First-principles data

Zr$_5$Zn$_4$Al (space group P4/mmm) by DFT-r2SCAN -> volume-normalised absorption cross-section of a small spherical particle in water over 400–700 nm 13 μm²/μm³, volume-normalised absorption cross-section of a small spherical particle in water over 700–1350 nm 4.4 μm²/μm³
HoCu₂Ge₂ (space group I4/mmm) by DFT-r2SCAN -> mean Bader charge on holmium atoms 1.63 e, mean Bader charge on copper atoms -0.15 e, mean Bader charge on germanium atoms -0.67 e
CuNi2(PO4)2 (space group P21/c) by r²SCAN+U -> 3d-projected electron count per Cu site in the occupied bands 9.2, band center ε_3d − E$_{VBM}$ of occupied Cu states -1.77 eV, 3d-projected electron count per Ni site in the occupied bands 8.2, band center ε_3d − E$_{VBM}$ of occupied Ni states -2.79 eV, 3p-projected electron count per P site in the occupied bands 1.0, band center ε_3p − E$_{VBM}$ of occupied P states -5.79 eV
Ba3MgRh2O9 (space group P63/mmc) by DFT-r2SCAN -> 5p-projected electron count per Ba site in the occupied bands 5.9, DOS-weighted average of E − E$_F$ over occupied Ba 5p states -11.36 eV, 4d-projected electron count per Rh site in the occupied bands 6.7, DOS-weighted average of E − E$_F$ over occupied Rh 4d states -4.44 eV, 2p-projected electron count per O site in the occupied bands 5.1, DOS-weighted average of E − E$_F$ over occupied O 2p states -3.04 eV
Hf2Ni3Rh3 (space group Pmmm) by DFT-r2SCAN -> modulus of the Ni atomic spin moment with SO coupling 0.52 Bohr magnetons, modulus of the Rh atomic spin moment with SO coupling 0.27 Bohr magnetons, total spin moment (SOC included) 1.87 μB per formula unit
Cu$_8$Zn$_7$Mo$_{12}$O$_{48}$ (space group P1) by r²SCAN+U -> Mo–O nearest-neighbor distance 1.73 Å, Cu–O nearest-neighbor distance 1.93 Å, Zn–O nearest-neighbor distance 2.02 Å
CaZn$_4$Sn$_3$ (space group P4/mmm) by DFT-r2SCAN -> interband part of Im ε(ω) at a photon energy of 0.5 eV 54, interband part of Im ε(ω) at a photon energy of 0.75 eV 43, interband part of Im ε(ω) at a photon energy of 1 eV 34, interband part of Im ε(ω) at a photon energy of 1.25 eV 41, interband part of Im ε(ω) at a photon energy of 1.5 eV 26, interband part of Im ε(ω) at a photon energy of 2 eV 22
MoCr$_3$B$_4$ (space group Imm2) by DFT-r2SCAN -> 4d-projected local density of states at the Fermi level per eV per molybdenum atom 0.37, 3d-projected local density of states at the Fermi level per eV per chromium atom 0.74, 2p-projected local density of states at the Fermi level per eV per boron atom 0.059
Ti$_3$Pd$_4$Sb$_4$ (space group I$\bar{4}$2m) by DFT-r2SCAN -> mean Bader charge on titanium atoms 1.49 e, mean Bader charge on palladium atoms -1.02 e, mean Bader charge on antimony atoms -0.09 e
Y$_6$RuBr$_{10}$ (space group P$\bar{1}$) by r²SCAN+rVV10 -> maximum local spin magnetic moment μ$_{spin}$ within a sphere 0.17 Bohr magnetons
La4CoO8 (space group Cmmm) by r²SCAN+U shifted to the HSE06 gap -> static index of refraction (electronic only) 2.25, ε$_∞$ 5.08, real part of the complex refractive index at 589 nm 2.37, double refraction at long wavelengths 0.084, birefringence Δn at 589 nm 0.108, photon energy at which the direct absorption coefficient reaches 1 μm⁻¹ 2.66 eV
Zr$_2$NbFe$_5$B$_2$ (space group P4/mbm) by DFT-r2SCAN -> volume-normalised absorption cross-section of a small spherical particle in water over 400–700 nm 8.3 μm²/μm³, volume-normalised absorption cross-section of a small spherical particle in water over 700–1350 nm 2.2 μm²/μm³
C$_4$H$_{10}$SeSn (space group P2$_1$/c) by r²SCAN+rVV10 -> principal component of the electric field gradient at the tin site 6.41 ×10²¹ V/m², Sn quadrupolar asymmetry parameter η$_Q$ 0.84, principal component of the electric field gradient at the selenium site -59.1 ×10²¹ V/m², Se quadrupolar asymmetry parameter η$_Q$ 0.50
Ba4TiIr2O10 (space group Cmc21) by DFT-r2SCAN -> effective mass of electrons along the crystallographic b axis 5.5 m_e, electron effective mass along the a axis 12 m_e, electron mass parallel to the c-axis 23 m_e
La$_5$Ni$_2$Zn (space group I4/mcm) by DFT-r2SCAN -> distance between nearest nickel atoms 2.68 Å, La–Ni nearest-neighbor distance 2.92 Å, La–Zn nearest-neighbor distance 3.31 Å
Ca$_2$ScPt$_4$Ge$_3$ (space group P$\bar{4}$m2) by DFT-r2SCAN -> principal component of the electric field gradient at the calcium site 1.16 ×10²¹ V/m², Ca quadrupolar asymmetry parameter η$_Q$ 0.49, Ca quadrupolar coupling magnitude 1.14 MHz, highest nuclear quadrupole resonance frequency of calcium 0.238 MHz, principal component of the electric field gradient at the scandium site 1.55 ×10²¹ V/m², Sc quadrupolar asymmetry parameter η$_Q$ 0.00